First-principles data

## cubic ZnAlCr4S8 (F-43m)
r²SCAN results
mean atoms-in-molecules (AIM) basin volume for Zn: 13.4 Å³
mean atoms-in-molecules (AIM) basin volume for Al: 5.7 Å³
mean atoms-in-molecules (AIM) basin volume for Cr: 9.8 Å³
mean atoms-in-molecules (AIM) basin volume for S: 24.1 Å³

## Pd14AuSb (Amm2)
r²SCAN results
PDOS(EF) of palladium 4d orbitals per eV per atom of Pd: 1.23
PDOS(EF) of gold 5d orbitals per eV per atom of Au: 0.17
PDOS(EF) of antimony 5s orbitals per eV per atom of Sb: 0.11
PDOS(EF) of antimony 5p orbitals per eV per atom of Sb: 0.27

## orthorhombic Pd3Pt4 (Immm)
r²SCAN results
magnetic moment: 0.38 μB/atom

## monoclinic YAM (P21/c)
r2SCAN shifted to the HSE06 gap results
long-wavelength limit of the optical refractive index n∞: 1.81
electronic dielectric constant: 3.27
refractive index n (λ = 589 nm): 1.83
long-wavelength birefringence: 0.020
optical anisotropy Δn (589 nm): 0.021
Abbe value: 50
experiment: Y4Al2O9 (phase not stated): refractive index = 1.76 (sputtered film, visible range)

## tetragonal CsCoC4O4 (I-4)
r²SCAN results
shortest C–O distance: 1.16 angstrom
shortest Co–C distance: 1.74 angstrom
shortest Cs–O distance: 3.16 angstrom

## NaAlI4 (Pnma)
r2SCAN+rVV10 shifted to the HSE06 gap results
refractive index na at 589 nm: 1.98
nb(589 nm): 1.97
index of refraction along c at a wavelength of 589 nm: 1.97

## orthorhombic Nb2RuIr5 (Pbam)
r²SCAN results
ħω_p: 4.91 eV
RMS Fermi velocity: 5.31 ×10⁵ m/s
ρ0λ product: 11.7 ×10⁻¹⁶ Ω m²
smallest principal plasma frequency: 4.75 eV
maximum plasma frequency: 5.06 eV
ρ0λ along the best axis: 11.0 ×10⁻¹⁶ Ω m²

## monoclinic VRh6Ir2 (C2/m)
r²SCAN results
PDOS(EF) of vanadium 3d orbitals per eV per atom of V: 0.63
PDOS(EF) of rhodium 4d orbitals per eV per atom of Rh: 0.95
PDOS(EF) of iridium 5d orbitals per eV per atom of Ir: 0.80

## tetragonal Pd5SbSe2 (I4/mmm)
r2SCAN+rVV10 results
V/N: 18.3 Å³/atom

## tetragonal LaZn2Al2 (P4/nmm)
r²SCAN results
ħω_p: 4.65 eV
RMS Fermi velocity: 7.46 ×10⁵ m/s
ρ0λ product: 17.6 ×10⁻¹⁶ Ω m²
smallest principal plasma frequency: 3.99 eV
maximum plasma frequency: 4.95 eV
ρ0λ along the best axis: 16.2 ×10⁻¹⁶ Ω m²

## Ba2CoO4 (Cmcm)
r2SCAN+U results
energy above the ground-state hull: 122 meV atom⁻¹
density: 4.84 g cm⁻³

## triclinic C12H17NO4 (P-1)
r2SCAN+rVV10 results
formation enthalpy: -0.23 eV per atom